With r²SCAN+rVV10 on rev-vdW-DF2 geometries, we obtain for an ordered monolayer of the aminosilane C16H37NSi (O-H* + R-SiMe2(NMe2) → O-SiMe2R* + HNMe2, R = dodecyl) on hydroxylated wurtzite ZnO(0001), with 5.6 bridging OH per nm² (remark: not checked against measurements; the polar slab has an unscreened field; a small difference, which magnifies errors) a ΔE per added molecule (2.22 → 2.77 molecules/nm², ΔE < 0 favorable) of -1.9 eV.
Calculations on N_i-Ti_Hf in baddeleyite-type HfO2 (net spin 0 μB at charge +1 and 1 μB at charge 0, in a metastable form at charge +1) with r2SCAN (remark: one charge is never the lowest (negative U); this method missed its lab check) yield a (+1/0) donor level above the valence band of 1.10 eV and a (+1/0) donor level below the conduction band of 3.49 eV.
With HSE06 on r²SCAN geometries, we obtain for a Zn atom (bonded to 4 O; 3.31 Å from the defect) at an O vacancy (charge 0; the missing O was bonded to 1 Ga and 3 Zn; nearest metals Zn at 1.4 Å, Ga at 1.6 Å, Zn at 2.4 Å, Zn at 2.6 Å and Zn at 3.3 Å) in amorphous In-Ga-Zn-O (In:Ga:Zn = 1:3:6) (remark: such values missed their lab check; a learned potential made the glass; includes a lasting rearrangement of the glass) a QCC C_Q for Zn-67 of 32.9 MHz.
Calculations on an O vacancy with added 2 F near the interface of SiO2 on the polar faces of Al0.25Ga0.75N (1.0 Å into the amorphous SiO2 from interface 1, the metal face, (0001), of Al0.25Ga0.75N against SiO2) with HSE06 (remark: one site in one model; includes a wider rearrangement of the stack; not checked against measurements) yield a binding energy (positive if bound) relative to 2 separate atoms of interstitial F 4.1 Å into the amorphous SiO2 (Fermi level at the VBM of Al0.25Ga0.75N) of 3.16 eV and a binding energy (positive if bound) relative to 2 separate atoms of interstitial F 4.1 Å into the amorphous SiO2 (Fermi level at mid-gap of Al0.25Ga0.75N) of 4.97 eV.